According to r²SCAN, monoclinic OsRb3Cs2O6 (space group C2/m, no. 12) has a magnitude of C_Q(Os) of 416 MHz and a frequency of the uppermost Os NQR line of 208 MHz.
At the r²SCAN + spin-orbit coupling level, hexagonal PtNi6V (space group P-6m2, no. 187) shows a magnetocrystalline anisotropy constant of -3.25 MJ/m³ and a magnetic anisotropy energy (MAE) of -1.8 meV per magnetic atom.